First-principles data

- α-cristobalite SiO2(101) with 4.9 single silanols per nm², reaction O-Ni(acac)* + H2S → O-Ni(SH)* + Hacac (co-reactant's ligand exchange; following O-H* + Ni(acac)2 → O-Ni(acac)* + Hacac; the grafted Ni is bonded to one O and one OH of the surface), 1.63 nm² cell: r2SCAN+rVV10 zero-point correction to the activation barrier (from the adsorbed state) -0.10 eV, zero-point correction to the transition-state energy (relative to the separated reactants) -0.03 eV, zero-point correction to the adsorption energy before reaction 0.07 eV, zero-point correction to the reaction energy (from the separated reactants to the separated products) 0.10 eV